1. CeIr4B4 (P4_2/n, no. 86), 193Ir Mössbauer resonance: r2SCAN meta-GGA V_zz at the Ir nucleus -11.9 ×10²¹ V/m²
2. CaHfTi2O7 (P-1, no. 2), Hf vacancy (VHf), Wyckoff position 2i (0.25, 1.0, 0.48): r²SCAN with HSE06 band edges 0–0 transition energy for hole capture starting from charge state -1 2.37 eV
3. AgIrTeO6 (P-31c, no. 163), 193Ir Mössbauer resonance: r2SCAN meta-GGA ΔE_Q(Ir) -2.51 mm/s, V_zz at the Ir nucleus -16.3 ×10²¹ V/m², η of the EFG at Ir 0.01
4. Zr3Co2 (C2/m, no. 12): r²SCAN+SOC MAE density 0.18 MJ/m³, E_MAE 0.051 meV per magnetic atom
5. NbWIr2 (P4/mmm), 193Ir Mössbauer spectrum: r2SCAN meta-GGA ΔE_Q(Ir) 0.20 mm/s, V_zz at the Ir nucleus 1.31 ×10²¹ V/m², η of the EFG at Ir 0.18
6. Mg4MnSe5 (I-4, no. 82): r²SCAN+SOC Mn orbital moment for magnetization along [−0.31 1 0.70] 0.011 μ_B, Mn orbital moment for magnetization along [1 0.26 0.17] 0.011 μ_B
7. NaTi2N3 (Cmcm): r²SCAN shifted to the HSE06 gap photon energy at which the direct absorption coefficient reaches 10 μm⁻¹ 2.78 eV
8. Ni2RhCu2 (C2/m): r²SCAN+SOC Ni orbital moment for magnetization along [1 0 0.30] 0.062 μ_B, Rh orbital moment for magnetization along [1 0 0.30] 0.061 μ_B, Rh orbital magnetic moment (spin quantization axis along b) 0.064 μ_B
9. Rh5IrPt6 (Immm, no. 71), 193Ir Mössbauer resonance: r2SCAN meta-GGA ΔE_Q(Ir) 0.05 mm/s
10. P-43m Cu3TaTe4(110) on Imma NiFe2O4(100) [spinel (110)]: r²SCAN+rVV10 work per unit area to separate the interface into two free surfaces 0.98 J/m^2, interface dipole Δ 0.13 eV
11. stannite-type CuZn2InSe4, valence-band holes: HSE06+SOC S at carrier concentration 1e+18 cm⁻³ and T = 300 K 492 μV/K, S at carrier concentration 1e+19 cm⁻³ and T = 300 K 303 μV/K, S at carrier concentration 1e+20 cm⁻³ and T = 300 K 142 μV/K, S at carrier concentration 1e+21 cm⁻³ and T = 300 K 55 μV/K
12. KGeVTe3 (P2_1/m, no. 11): r²SCAN+SOC V orbital moment for magnetization along [−0.03 0 1] -0.004 μ_B
13. ordered MgTe0.5Se0.5 (Cm, no. 8): r²SCAN+rVV10 rms vibrational amplitude of Mg in the a direction at 298 K 0.133 angstrom, √⟨u_b²⟩ of Mg at 298 K 0.134 angstrom, rms displacement of Mg along c at 298 K 0.135 angstrom, rms vibrational amplitude of Te in the a direction at 298 K 0.127 angstrom, √⟨u_b²⟩ of Te at 298 K 0.128 angstrom, rms displacement of Te along c at 298 K 0.126 angstrom
14. RbZnSb (P-6m2): r²SCAN+rVV10 shifted to the HSE06 gap α_direct at λ = 589 nm 9.2 per μm
15. cubic barium difluoride (Fm-3m, no. 225), Mn substitutional on Ba (MnBa): r²SCAN with HSE06 band edges (3+/2+) CTL above the VBM 0.16 eV
16. Ra2SrPuO6 (P2_1/c, no. 14): r2SCAN meta-GGA size of the spin moment per plutonium atom with spin-orbit interaction included 0.01 μ_B
17. TlFe2SnCl8 (P1, no. 1): r²SCAN+U+rVV10 net spin moment 0.00 μB per atom
18. a-Sr0.7Si0.3O1.3/4H-SiC: r2SCAN meta-GGA (remark: a learned potential made the glass) gate dielectric density 3.875 g/cm3, high-frequency dielectric constant of the insulator 2.813
19. LaMg2Au2Ge2 (R-3m, no. 166): r2SCAN meta-GGA V_zz at the Ge nucleus -0.57 ×10²¹ V/m², absolute value of the nuclear quadrupole coupling constant of germanium 2.69 MHz, highest zero-field quadrupole resonance frequency of the Ge nuclei 0.449 MHz
20. maricite sodium manganese orthophosphate (Pnma, no. 62): r²SCAN+SOC MAE density 0.014 MJ/m³, E_MAE 0.0070 meV per magnetic atom
21. Ni4Rh2Zn (C2/m, no. 12): r²SCAN+SOC Rh orbital moment for magnetization along [1 0 −0.58] 0.049 μ_B, Rh orbital magnetic moment (spin quantization axis along b) 0.051 μ_B
22. Pd2PtAu2 (C2/m, no. 12), 197Au Mössbauer resonance: r2SCAN meta-GGA ΔE_Q(Au) -0.56 mm/s, V_zz at the Au nucleus -5.23 ×10²¹ V/m², η of the EFG at Au 0.26
23. Zn3Ta2O8 (C2/c, no. 15): r2SCAN meta-GGA electron polaron effective mass 1.4 m₀
24. cobalt diphosphide (CoP2) (P2_1/c, no. 14), O substitutional on P (OP), 4e Wyckoff site, (x, y, z) = (0.34, 0.63, 0.13): HSE06 hybrid DFT (remark: further charges may be stable) (1+/0) CTL above the VBM 0.22 eV, (1+/0) CTL below the CBM 0.55 eV
25. Ba4ZnN (I4_1/a, no. 88): r2SCAN meta-GGA absolute value of the nuclear quadrupole coupling constant of zinc 5.35 MHz, highest zero-field quadrupole resonance frequency of the Zn nuclei 1.60 MHz, V_zz at the N nucleus 0.94 ×10²¹ V/m², η of the EFG at N 0.00, absolute value of the nuclear quadrupole coupling constant of nitrogen 0.465 MHz, highest zero-field quadrupole resonance frequency of the N nuclei 0.348 MHz
26. Rb8I4Br3 (C2/m): r²SCAN+rVV10 average electron effective mass 0.90 m₀
27. NiAs-type titanium(II) selenide: r²SCAN+SOC MAE density 0.24 MJ/m³, E_MAE 0.054 meV per magnetic atom
28. IGZO (ZnInGaO4) (R3m, no. 160), Ti substitutional on Zn (TiZn): DD-RSH-CAM (remark: further charges may be stable; this method failed its lab check on such levels) (2+/1+) CTL below the CBM 0.36 eV
29. LaAuSb2 (P4/nmm): RPBE G (polycrystalline average) 26.9 GPa, E (polycrystalline average) 70.1 GPa, polycrystalline Poisson's ratio ν 0.305, elastic stiffness constant C11 102 GPa, elastic stiffness constant C12 42.0 GPa, elastic stiffness constant C13 45.7 GPa
30. hafnium pentatelluride (HfTe5) (Cmcm, no. 63), valence-band holes: HSE06+SOC S at carrier concentration 1e+18 cm⁻³ and T = 300 K -7 μV/K, S at carrier concentration 1e+20 cm⁻³ and T = 300 K 70 μV/K
31. Sr2(CN2)F2 (P-3m1, no. 164), 300 K: r2SCAN meta-GGA lattice thermal conductivity κ_L 7.1 W/(m·K), isotopically pure lattice thermal conductivity 7.1 W/(m·K), lattice thermal conductivity at a grain size of 100 nm 5.1 W/(m·K), lattice thermal diffusivity 3.7 mm²/s, heat-capacity-weighted anharmonic linewidth-to-frequency ratio in percent 2.2
32. La2MnZnC (P4/mmm, no. 123): r²SCAN+SOC MAE density 0.011 MJ/m³, E_MAE 0.0079 meV per magnetic atom